DFT (r2SCAN) gives intermetallic ScAu2In (No. 123) a CIELAB lightness of 79, a color coordinate a* of 2, a CIE 1976 b* coordinate of 4 and a chroma C* of 5.
DFT (r2SCAN) gives MgGa2O4 (Cm) an average partial charge on magnesium by Bader partitioning of 1.75 e, an average partial charge on gallium by Bader partitioning of 1.97 e and an average partial charge on oxygen by Bader partitioning of -1.42 e.
DFT (r2SCAN) predicts that intermetallic LaPt2Al2 (No. 139) has a R at λ = 450 nm of 38 %, a R at λ = 550 nm of 58 %, a R at λ = 633 nm of 70 % and a R at λ = 650 nm of 71 %.
DFT (r2SCAN) gives the 99Ru nuclear gamma resonance (NGR) spectrum of intermetallic RuZn15 (No. 187) a ruthenium isomer shift referenced to metallic ruthenium of -0.63 mm/s, a nuclear quadrupole coupling constant of ruthenium of -0.15 mm/s, a main component Vzz of the EFG tensor at Ru of -1.99 ×10²¹ V/m² and an electric field gradient asymmetry η at the ruthenium nucleus of 0.00.
DFT (r2SCAN) gives intermetallic Ca2YMg5 (No. 139) a main component Vzz of the EFG tensor at Ca of -0.56 ×10²¹ V/m², an electric field gradient asymmetry η at the calcium nucleus of 0.00, a Ca quadrupolar coupling magnitude of 0.549 MHz, a highest zero-field quadrupole resonance frequency of the Ca nuclei of 0.118 MHz, a main component Vzz of the EFG tensor at Y of -1.90 ×10²¹ V/m² and an electric field gradient asymmetry η at the yttrium nucleus of 0.00.
r²SCAN+rVV10 predicts that the cesium thallium tin sulfide CsTlSnS3 (No. 2) has an atomic volume of 32 Å³/atom.
DFT (r2SCAN) gives intermetallic Sr3Cu4Ga4 (No. 71) an atomic volume of 22 Å³/atom.
DFT (r2SCAN) predicts that NaScSi2O6 (C2/c) has an average partial charge on sodium by Bader partitioning of 0.89 e, an average partial charge on scandium by Bader partitioning of 2.16 e, an average partial charge on silicon by Bader partitioning of 3.33 e and an average partial charge on oxygen by Bader partitioning of -1.62 e.
r²SCAN+U predicts that Tl3BaMn2F9 (P-3m1) has a calculated lowest direct bandgap of 2.95 eV and a calculated Eg (with SOC) of 2.74 eV.
r²SCAN+U gives the strontium lanthanum titanium oxide Sr4LaTi5O15 (No. 12) an elastic stiffness constant C46 of 0.9 GPa.
r²SCAN+rVV10 predicts that AuSe6Br2 (No. 2) has an Au-site μ_spin magnitude (incl. SOC) of 0.28 μB.
DFT (r2SCAN) gives the lutetium ruthenium boride LuRuB4 (No. 55) an average partial charge on lutetium by Bader partitioning of 1.79 e, an average partial charge on ruthenium by Bader partitioning of 0.02 e and an average partial charge on boron by Bader partitioning of -0.45 e.